Computed values

fluorinated monoclinic ZrO2(-111), with 18.0 F per nm², reaction ZrH2* + 2 F* → Zr vacancy + ZrH2F2(g) at a top Zr atom (originally bonded to 6 F; already out on the surface, 6.4 Å from its lattice site), in a rebuilt form of the surface, 1.33 nm² cell
functional: r2SCAN+rVV10
remark: not checked against measurements; includes a rearrangement of the surface; the surface has many rebuilt forms, and lower ones may exist; the surface is metastable, as it has a lower form
desorption energy of the etch product: 3.19 eV